DFT results

compound; space group; functional; remark; highest zone-center phonon [cm-1]
Hf2GaC; R-3m; PBEsol; without LO-TO splitting; 606
HgZn2SSe2; Imm2; PET-OMat-S (machine-learned potential); without LO-TO splitting; 259
YScCS; R3m; MACE-MPA-0 (machine-learned potential); without LO-TO splitting; 455
Hf5RuRh4; P4/mmm; PET-MAD-S 1.6 (machine-learned potential); without LO-TO splitting; 184